First-principles data

LaAg3Al2 (space group Cmmm, No. 65) / PET-MAD-S 1.6 (machine-learned potential) / ΔE_f: -0.35 eV per atom
Lu3CuAg2O6 (space group C2/m, No. 12) / PBEsol / polycrystalline transverse sound velocity: 2.042 km/s / Debye temperature derived from elastic moduli: 278.1 K
LaLu3S4TeSe (space group P1) / SG4 / V/N: 27.7 Å³ per atom
LaLi2InO4 (space group P-3m1, No. 164) / HSE06 / V/N: 15.6 Å³ per atom
MgZrNi2 (space group Amm2, No. 38) / r²SCAN (remark: doubtful) / Fermi velocity averaged over the Fermi surface: 3.198 10⁵ m/s
CaScCu2Pb2 (space group P-3m1, No. 164) / MACE-MPA-0 (machine-learned potential) (remark: without LO-TO splitting) / top zone-centre optical mode: 182 cm⁻¹
Ti4Ru3Ag (space group Pmmm, No. 47), same cell size and shape as Ti4Ru3Cu / LDA / density of states within about 0.2 eV of the Fermi energy: 0.675 states/eV per atom
NbRh2 (space group P63/mmc, No. 194) / PBEsol / lowest zone-center optical phonon frequency (negative if imaginary): 32.59 cm⁻¹ / phonon-limited basal-plane resistivity at room temperature: 88.62 μΩ·cm / phonon contribution to the c-axis resistivity at room temperature: 43.78 μΩ·cm / electron-phonon coupling parameter: 0.960 / 300 K electron mean free path: 2.151 nm
TaV (space group P4/nmm, No. 129), (4+4) SL / r²SCAN (remark: doubtful) / ρ(300 K): 28.7 μΩ·cm
Au3Ag4 (space group Immm, No. 71), +3.6% axial strain in the [010] direction / HSE06 / density of states within about 0.2 eV of the Fermi energy: 0.210 states/eV per atom / total energy per atom referenced to zero strain: 3.757 meV/atom / uniaxial stress (tension positive): 2.065 GPa
SrScGa2 (space group Amm2) / HSE06 / theoretical band-gap energy: 0.00 eV
Ruddlesden-Popper dibarium stannate (space group I4/mmm, No. 139), +1% axial strain in the [001] direction / GW (G0W0@HSE06) / theoretical band-gap energy: 5.06 eV